{"formula": "low-density amorphous InGaZnO4 (4.75 g/cm³)", "case": "Zn atom (neighbours O at 1.84, 1.85 and 1.93 Å; nearest metal In at 2.95 Å; 3.83 Å from the defect) at interstitial H (charge +1; as a hydroxyl; nearest metals In at 2.6 Å, In at 2.6 Å, Zn at 3.7 Å, Zn at 3.7 Å and Zn at 3.8 Å)", "xc": "r²SCAN ΔSCF", "remark": "not checked against measurements; a learned potential made the glass; without the cell's charged background, about 0.2 eV higher per unit of positive charge", "Zn 2p BE shift vs. mean Zn BE of the defect-free film [eV]": 0.70}